Formula & Symmetry & System & Functional & Result \\
\hline
orthorhombic Mo1 Nb11 (010) surface & #65 & 13.8 Å slab & DFT-r2SCAN & mean density of states in a window of roughly ±0.2 eV centred on EF 1.286 states/eV per atom \\
trigonal Co2 Hf1 P2 (11-20) surface & #164 & 12.7 Å slab & rMS-RPBEl & mean density of states in a window of roughly ±0.2 eV centred on EF 0.811 states/eV per atom \\
monoclinic Mo2 Nb3 W1 (010) surface & #8 & 9.6 Å slab & BEEF-vdW & mean density of states in a window of roughly ±0.2 eV centred on EF 1.093 states/eV per atom \\
Zr3Au & P4/mmm & (110) surface, 11.3 Å film & r2SCAN+SOC & mean density of states in a window of roughly ±0.2 eV centred on EF 1.094 states/eV per atom \\
orthorhombic Ca2 Ir1 La1 (100) surface & #62 & 7.5 Å slab & HSEsol & mean density of states in a window of roughly ±0.2 eV centred on EF 0.684 states/eV per atom \\
ScMnRh2 & Fm-3m & (110) surface, 4.4 Å film & DFT-HSE06 & mean density of states in a window of roughly ±0.2 eV centred on EF 0.402 states/eV per atom; largest atomic spin magnetic moment 4.325 μ_B \\
tetragonal Te2 V3 & #139 & sheet, thickness 1 layer & r2SCAN+rVV10 & mean density of states in a window of roughly ±0.2 eV centred on EF 0.692 states/eV per atom \\
hexagonal As1 Se3 Sn1 & #186 & - & r2SCAN+D3(BJ) & mean density of states in a window of roughly ±0.2 eV centred on EF 0.501 states/eV per atom \\